Computed values

We ran r2SCAN+rVV10 on free-standing Al$_2$O$_3$(100) (θ parent phase, C2/m, thickness of 6 cation layers) (Miller-indexed on a 11.8 × 2.9 × 5.6 Å cell, 2×1 surface supercell, 2 N for 3 O, 1 times on each face per 33 Å² cell) (remark: not checked against measurements) and found that its out-of-plane distance between metal-ion layers 1 and 2, numbered from each free surface and averaged over the two is 3.085 Å, its out-of-plane distance between metal-ion layers 2 and 3, numbered from each free surface and averaged over the two is 2.878 Å and its out-of-plane distance between metal-ion layers 3 and 4, numbered from each free surface and averaged over the two is 2.845 Å.
We ran r2SCAN+rVV10 on an isolated slab with 5 metal-atom layers built from bulk P42/nmc ZrO$_2$ in the (101) orientation (indices for (a, b, c) = (3.6, 3.6, 5.2) Å, substitutional NH on O sites, 4 per 45 Å² on each side) (remark: not checked against measurements; sensitive to the arrangement of H) and found that its interlayer spacing between cation layers 1 and 2 (numbered from the surface with the higher vacuum level) is 2.897 Å, its interlayer spacing between cation layers 2 and 3 (numbered from the surface with the higher vacuum level) is 2.996 Å, its interlayer spacing between cation layers 3 and 4 (numbered from the surface with the higher vacuum level) is 3.005 Å and its interlayer spacing between cation layers 4 and 5 (numbered from the surface with the higher vacuum level) is 2.899 Å.
We ran r2SCAN+rVV10 on a free-standing (0001) film of 6 cation layers cut from wurtzite (P63mc) ZnO (2×2 cell, with 4 × (OH⁻ added on the positive face and H⁺ added on the negative face) per 36 Å² cell) (remark: not checked against measurements; without spin, though a triplet is lower in r2SCAN+rVV10) and found that its interlayer separation Δz between cation planes 1 and 2 (plane 1 at the positive polar surface) is 2.830 Å, its interlayer separation Δz between cation planes 2 and 3 (plane 1 at the positive polar surface) is 2.650 Å, its interlayer separation Δz between cation planes 3 and 4 (plane 1 at the positive polar surface) is 2.611 Å, its interlayer separation Δz between cation planes 4 and 5 (plane 1 at the positive polar surface) is 2.608 Å and its interlayer separation Δz between cation planes 5 and 6 (plane 1 at the positive polar surface) is 2.604 Å.
We ran r2SCAN+rVV10 on a free-standing 4-cation-layer (0001) slab of hexagonal P-3m1 La$_2$O$_3$ ((2×2) cell, 3 × NH substituting O on each face per 53 Å² cell, indexed on a 3.9 × 3.9 × 6.1 Å cell) (remark: not checked against measurements) and found that its out-of-plane distance between metal-ion layers 1 and 2, numbered from each free surface and averaged over the two is 3.016 Å and its out-of-plane distance between metal-ion layers 2 and 3, numbered from each free surface and averaged over the two is 3.101 Å.
When a free-standing (011) slab of polar orthorhombic (Pca21) Hf$_{0.5}$Zr$_{0.5}$O$_2$ with 16 cation layers (c-axis polarization, alternating hafnium and zirconium planes, uncovered surfaces) is calculated with r2SCAN+rVV10 (remark: not checked against measurements; it may have no barrier to the lower form; only metastable), the interlayer separation Δz between cation planes 1 and 2 (plane 1 at the positive polar surface) is 1.346 Å, the interlayer separation Δz between cation planes 2 and 3 (plane 1 at the positive polar surface) is 2.050 Å, the interlayer separation Δz between cation planes 3 and 4 (plane 1 at the positive polar surface) is 1.714 Å, the interlayer separation Δz between cation planes 4 and 5 (plane 1 at the positive polar surface) is 1.838 Å, the interlayer separation Δz between cation planes 5 and 6 (plane 1 at the positive polar surface) is 1.782 Å and the interlayer separation Δz between cation planes 6 and 7 (plane 1 at the positive polar surface) is 1.793 Å.